Computed values

Task: estimate the r2SCAN+rVV10 result for a surface O atom (bonded to 3 Al, and to Ta of the adsorbate; 0.2 Å above the adsorbate-free surface's top heavy atom) beside intact adsorbed Ta(NtBu)(NEt2)3 on bare (0001) surface of α-Al$_{2}$O$_{3}$ (surface concentration Γ = 0.73 nm⁻²) (remark: partly dissociated, with a bond stretched by over 18%).
Answer: minimum bond distance r$_{min}$(O–Al) 1.81 Å, O-Al bond length (max) 2.26 Å and O–Ta bond length to the adsorbate 2.18 Å

Q: What does ωB97M-V/SMD//B3LYP-D4 give for the aqueous-phase intermediate of Si-C bond breaking in cluster Si(OSiH$_{3}$)(OH)$_{2}$-CH$_{3}$ (low-k organosilicate model) by anionic NH$_{2}$O⁻ (3 further explicit waters, etchant at 1 mol/L, associative path; at this point: adduct)?
A: The Si(central)–C(leaving) Wiberg index is 0.75, the IAO net charge q(Si) of the central atom is 1.76 e and the IAO-derived partial atomic charge on the C being displaced is -0.93 e.

Task: estimate the HSE06 at r2SCAN's lattice result for Mn on Ga's site next to interstitial N in wurtzite GaN in P63mc (charge -1, Cs symmetry).
Answer: length of the defect's N-N bond 1.405 Å

Q: What does harmonic transition-state theory on RPBE//rev-vdW-DF2 give for the surface reaction cyclo[CH(CH$_{3}$)CH$_{2}$CH$_{2}$CH$_{2}$CH$_{2}$](ads) → cyclo[C(CH$_{3}$)CH$_{2}$CH$_{2}$CH$_{2}$CH$_{2}$](ads) + H(ads) on Rh(100) (remark: the reactant is unbound in this method, so this means little)?
A: The log10 k$_{fwd}$ (s⁻¹) at 200 °C is 2.9, the log10 k$_{fwd}$ (s⁻¹) at 300 °C is 4.5 and the log10 k$_{fwd}$ (s⁻¹) at 400 °C is 5.7.

Q: What does LC-ωPBE-D3(BJ)/SMD//B3LYP-D4 give for the reaction of the H$_{2}$PO$_{4}$⁻ anion with Si(OSiH$_{3}$)$_{2}$(OH)–OH (model compound for SiO$_{2}$) that cleaves the Si–O linkage in water (3 additional explicit H₂O, etchant at 1 mol L⁻¹, alternative pathway (associative) rather than the lowest found) (remark: this method missed its lab check)?
A: The Δ‡G at 25 °C (greatest increase from the reactants or any preceding local minimum) is 48.9 kJ/mol.

Q: What does HSE give for a missing Y atom (v$_\text{Y}$) in cubic yttrium oxide (at the Y site with 6 O neighbors (average distance 2.28 Å), spin moment 1 μB in the 0 charge state and 0 μB in the -1 charge state) (remark: one charge is never the lowest (negative U))?
A: The generalized coordinate change ΔQ, charge states 0/-1 is 2.93 amu^½ Å and the ΔR$_{max}$ between charge states 0 and -1 is 0.14 Å.

Q: What does RPBE//r2SCAN+rVV10 give for bromine-modified NiSi(010) (initially bare, 14.2 adsorbed Br/nm², Pnma indexing with b as the smallest lattice constant) (1.13 nm² supercell) (remark: a rebuilt layer, which a real surface needn't reach; the starting surface has a lower form)?
A: The Φ is 4.48 eV and the ΔΦ relative to the unmodified surface is -0.07 eV.

Task: estimate the ωB97X-D3(BJ) result for the gas-phase oxidative addition MoHCp(CO)2 + CH3OH → MoH2(CH3O)Cp(CO)2.
Answer: entropy of activation at 298 K with respect to the free reactants (singlet channel, 1 bar standard state) -172.3 J/(mol K) and ZPE correction to the singlet barrier height measured from the isolated reactants -6.1 kJ/mol

Task: estimate the LAK on r2SCAN geometries result for an O atom (bonded to 3 Ga and 1 Zn; 2.51 Å from the defect) at an O vacancy (charge 0; the missing O was bonded to 3 Ga and 1 Zn; nearest metals Ga at 1.6 Å, Ga at 1.8 Å, Ga at 2.1 Å, Zn at 2.7 Å and Ga at 3.5 Å) in amorphous Ga-Zn oxide (Ga:Zn = 5:1) (remark: such values missed their lab check; a learned potential made the glass).
Answer: oxygen-17 quadrupolar coupling C_Q 1.74 MHz

Q: What does r2SCAN+rVV10//rev-vdW-DF2 give for the elementary step HCOOH* → COOH* + H* on (CH$_{3}$)$_{3}$CN-covered Mo(110) with 2.9 preadsorbed (CH$_{3}$)$_{3}$CN per nm² (supercell area of 1.75 nm²) (remark: the same calculation in rev-vdW-DF2 missed its lab check on clean surfaces' barriers; any barrier to entering the layer is left out)?
A: The E$_{a}$,app (from the gas-phase reactant) is -1.34 eV.

Q: What does DD-r2SCAN give for a substitutional F impurity at the As site (F$_\text{As}$) in zincblende gallium arsenide (spin-polarized, total moment 0 μB at charge state +2 and 1 μB at charge state +1) (remark: one charge is never the lowest (negative U))?
A: The generalized coordinate change ΔQ, charge states +2/+1 is 5.08 amu^½ Å and the ΔR$_{max}$ between charge states +2 and +1 is 0.54 Å.

Q: What does r²SCAN give for polar orthorhombic (Pca21) Hf0.5Zr0.5O2 with Ga on 3.12% of the cation sites and F on 1.56% of the anion sites (stress-free, one quasi-random Zr16Hf15GaO63F cell, single domain, axis 1 the long one and 3 along the polarization as counted from fluorite) (remark: not checked against measurements)?
A: The elastic stiffness C$_{11}$ is 347 GPa, the elastic stiffness C$_{22}$ is 391 GPa, the elastic stiffness C$_{33}$ is 393 GPa, the elastic stiffness C$_{23}$ is 128 GPa, the elastic stiffness C$_{13}$ is 100 GPa and the elastic stiffness C$_{12}$ is 130 GPa.

Task: estimate the RPBE on r2SCAN+rVV10 geometries result for a ferroelectric o-phase (Pca21) Hf$_{0.5}$Zr$_{0.5}$O$_{2}$ (001) layer between two grounded Ti-terminated TiN (111) contacts (8 cation planes thick, ordered alloy, rock-salt TiN strained to fit the film, single domain, polarization counted from cubic fluorite, with Al in place of all the outermost cations and 1/2 O removed for each outermost cation at its top interface, polarized away from the top interface) (remark: not checked against measurements; the film became distorted at an interface; the reference film became distorted at an interface).
Answer: top-interface n-type SBH change from its stoichiometric value 0.58 eV

Q: What does r²SCAN give for a Zn atom (bonded to 4 O; 2.80 Å from the defect) at an O vacancy holding two H (charge +2; as one H on metal and a hydroxyl; the missing O was bonded to 1 In, 2 Ga and 1 Zn; nearest metals Ga at 1.8 Å, Ga at 2.3 Å, In at 2.4 Å, Zn at 2.8 Å and Ga at 3.4 Å) in amorphous In-Ga-Zn oxide (In:Ga:Zn = 2:3:1) (remark: not checked against measurements; a learned potential made the glass; without the cell's charged background, about 0.2 eV higher per unit of positive charge; with the core hole its sign may differ)?
A: The initial-state Zn 1s core-level shift (CLS) from the mean Zn binding energy in the defect-free film is 0.33 eV and the Zn 1s binding energy shift without final-state effects, relative to the same atom in the absence of the defect is 0.31 eV.

Q: What does HSE give for an O atom (bonded to 2 Ga at 1.84 to 1.93 Å and 1 Hf at 2.14 Å; 3.2 Å from the defect's centre; 0.6 Å into the amorphous InGa3Zn2O8 from the interface) at a Ga vacancy with added H (charge -2; 3.0 Å into the amorphous InGa3Zn2O8 from the interface) in a stack of a-HfO$_{2}$/a-InGa$_{3}$Zn$_{2}$O$_{8}$ stack (remark: one small model of the interface; includes a wider rearrangement of the stack; an unsure alignment)?
A: The O IAO charge (ground state) is -0.82 e.

Q: What does TASK give for oxygen vacancy near the Al$_{2}$O$_{3}$/Si(001) interface (0.5 Å into amorphous Al$_{2}$O$_{3}$ from interface 2, the lower Si(001) face against Al$_{2}$O$_{3}$, site bonded to 1 Al + 1 Si) (remark: one site in one model; includes a wider rearrangement of the stack; not converged with the cell's size; a lower structure may be missing; the same calculation in HSE06 missed its lab check)?
A: The defect effective U parameter centered on charge state +1 is -1.49 eV.

Task: estimate the r2SCAN molecular dynamics result for one impact of a neutral 25 eV Cl atom on reconstructed β-Si$_{3}$N$_{4}$(0001) surface, free of adsorbates (incidence ⊥ surface, N 1.78 Å off the incident axis at depth 0.8 Å, Si 0.46 Å off it at depth 1.9 Å, slab T = 0 K, depth from the top host atom (+ below, − above)) (remark: one trajectory, not a mean).
Answer: E$_{kin}$ of the slab at 0.8 fs 0.00 eV, E$_{kin}$ of the slab at 6.1 fs 0.01 eV, E$_{kin}$ of the slab at 11.4 fs 0.05 eV, E$_{kin}$ of the slab at 16.8 fs 0.21 eV, E$_{kin}$ of the slab at 22.8 fs 1.66 eV and E$_{kin}$ of the slab at 25 fs 4.74 eV

Task: estimate the ωB97X-D3(BJ) result for gaseous TiCl4(PH3)⁻ (doublet, in loosely held pieces, anion of: tetrachloro(phosphine)titanium).
Answer: zero-point energy 0.820 eV

Task: estimate the GGA-PBEsol result for the band of the bend of CH bonded to two C and Pt (mixed with the C-C stretch of CH bonded to two C and Pt; the 3rd highest in wavenumber of 6 such; one mode per cell) at the reacting site after the step Pt(MeCp)Me3 → C9H15Pt* + H* (Pt(MeCp)Me3 dissociates at a C-H bond of the ring's methyl) on Ir(111), with a quarter layer of O in fcc hollows (2×2) (1.0 nm² cell) (remark: not checked against measurements; the product may have lower forms).
Answer: I$_{IR}$ per cell (E ⊥ surface) 0.4 km/mol

Task: estimate the HSE06 ΔSCF on r2SCAN+rVV10 geometries result for a B atom (bonded to 3 F, and to O of the surface) of intact adsorbed BF3 on bare monoclinic HfO2(001) (coverage 0.95 per nm²) (remark: not checked against measurements; the surface is metastable, as it has a lower form; partly dissociated, with a bond stretched by over 18%; at best metastable, as a reacted form is lower; a bond of the surface opens).
Answer: E$_{B}$(B 1s) − E$_{B}$(B 1s of B bonded to 3 F in gas-phase BF$_{3}$) -2.81 eV

Task: estimate the r2SCAN+rVV10 with HSE06 band edges + a hydrogenic model with r2SCAN's band mass result for a substitutional La impurity at the Pb site (La$_\text{Pb}$) in rocksalt lead selenide in Fm$\bar{3}$m, No. 225 (remark: spin-orbit coupling matters here, and is left out; less sure for a partly filled d or f shell; this method missed its lab check).
Answer: (0/+) donor level above the valence band 0.72 eV and (0/+) donor level below the conduction band 0.00 eV

Task: estimate the ωB97X-D3(BJ) result for the reactant complex of the gas-phase reaction CoCp2 + Si(OH)3(Si(OH)3) → Co(Si(OH)3)Cp + Si(OH)3(cyclo[CHCHCHCHCH]) (doublet; second reactant: a molecular model of an oxygen vacancy, which is an Si-Si bond; surface modeled: silica).
Answer: S − S(separated reactants) at 298 K and 1 bar -177.4 J/(mol K), Hirshfeld charge of the first reactant fragment 0.08 e and total spin population on the atoms of the first reactant 1.00

Q: What does RPBE on rescaled r2SCAN geometries give for a self-supporting film (orientation (100), thickness 0.73 nm) of AlPt in P2$_{1}$3, No. 198 (film of 6 atomic layers, two mixed Al/Pt surfaces cut 0.92 Å above the underlying Al/Pt layer, top surface covered with an ordered chlorine adlayer of 4.2 atoms nm⁻²) (remark: not checked against measurements)?
A: The adsorption energy per Cl atom relative to ½ Cl$_{2}$ (negative = bound, no ZPE) is -1.80 eV.

Q: What does PBEsol + non-self-consistent spin-orbit coupling on rescaled r2SCAN geometries give for a free-standing [100] nanowire (d = 0.46 nm) of niobium (Nb) in Im$\bar{3}$m, No. 229 (3 atoms per period) (remark: functionals differ widely on its moments)?
A: The Fermi-level DOS per atom is 1.29 states/(eV atom).